First-principles data

Task: estimate the HSE06 hybrid DFT result for NiCu5Pt4Ir4 (P1, #1).
Answer: density of states within about 0.4 eV of the Fermi level 0.642 states/eV per atom

Q: What does DFT (PBEsol) give for neutral cobalt on the chromium site in Co2FeCr (P4/mmm, #123) (calculated in a cell of 32 atoms) (remark: doubtful)?
A: The density of states within about 0.4 eV of the Fermi level is 1.124 states/eV per atom, the spin polarisation near the Fermi level is -24.98 %, the net spin moment of the cell is 16.24 μB and the largest spin moment on one atom is 1.984 μB.

Task: estimate the HSE06 hybrid DFT result for Re substituting for Pd in PdTe2 (P-3m1) (1 in 9).
Answer: density of states within about 0.4 eV of the Fermi level 0.369 states/eV per atom

Q: What does OFR2 give for a neutral zinc vacancy in Zn2NiRh (Fm-3m, #225) (calculated in a cell of 32 atoms)?
A: The density of states within about 0.4 eV of the Fermi level is 0.583 states/eV per atom.

Q: What does rMS-RPBEl give for a neutral indium vacancy in InPd3Mg4 (P4/mmm, #123) (calculated in a cell of 32 atoms)?
A: The density of states within about 0.4 eV of the Fermi level is 0.340 states/eV per atom.

Q: What does DFT (PBEsol) give for a neutral Se-on-S antisite (site 1 of 2) in Y4AgSeS2 (P2/m) (32-atom cell)?
A: The density of states within about 0.4 eV of the Fermi level is 0.519 states/eV per atom.

Q: What does DFT-LDA give for germanium at the arsenic position in Ti4N2AsSb (P-6m2, #187) (sublattice concentration 1/4)?
A: The density of states within about 0.4 eV of the Fermi level is 0.548 states/eV per atom.

Task: estimate the r2SCAN+SOC result for a neutral Ca vacancy (site 1 of 2) in Ca2SnBiO6 (R3) (30-atom cell).
Answer: density of states within about 0.4 eV of the Fermi level 0.101 states/eV per atom

Q: What does optB88-vdW give for Zr5BN4 (I4/m)?
A: The density of states within about 0.4 eV of the Fermi level is 0.285 states/eV per atom.

Task: estimate the r2SCAN meta-GGA result for Cu substituting for Ag in Nb2MoRu4Ag (P4/mmm) (1 in 4).
Answer: density of states within about 0.4 eV of the Fermi level 0.721 states/eV per atom

Task: estimate the HSE06 hybrid DFT result for a neutral antimony vacancy in Ga2AgAu7Sb2 (I4/mmm, #139) (calculated in a cell of 24 atoms).
Answer: density of states within about 0.4 eV of the Fermi level 0.314 states/eV per atom

Task: estimate the vdW-DF2 result for a neutral tin interstitial in SnSi4CGe4 (I-4m2, #119) (calculated in a cell of 50 atoms).
Answer: density of states within about 0.4 eV of the Fermi level 0.220 states/eV per atom

Task: estimate the BEEF-vdW result for Ni3Pd2Co2 (R3m, #160).
Answer: density of states within about 0.4 eV of the Fermi level 1.321 states/eV per atom, spin polarisation near the Fermi level -65.87 % and largest spin moment on one atom 1.854 μB

Task: estimate the r2SCAN meta-GGA result for SnAgF6 (P-1, #2).
Answer: density of states within about 0.4 eV of the Fermi level 0.400 states/eV per atom

Task: estimate the AM05 result for gallium at the platinum position (site 3 of 5) in Pd3Pt12Ru (P4/mmm, #123) (sublattice concentration 1/24).
Answer: density of states within about 0.4 eV of the Fermi level 1.375 states/eV per atom

Task: estimate the DFT (PBEsol) result for calcium at the potassium position in TlKTe5 (Cm, #8) (sublattice concentration 1/4).
Answer: density of states within about 0.4 eV of the Fermi level 0.240 states/eV per atom